Calculated properties

Sr5Ti4O13:Pb (Ruddlesden-Popper structure, 4 Pb in place of Sr per 2 f.u.), lowest arrangement found, stress-free, space group P-1, the ideal Ruddlesden-Popper cell's axes a ≤ b | PBEsol on r2SCAN+rVV10 geometries (remark: not checked against measurements) | average BEC of Pb along a 3.77 e | ⟨Z*_bb⟩ of Pb 2.99 e | mean Z*_cc(Pb) 3.20 e | average BEC of Sr along a 2.56 e | ⟨Z*_bb⟩ of Sr 2.58 e | mean Z*_cc(Sr) 2.74 e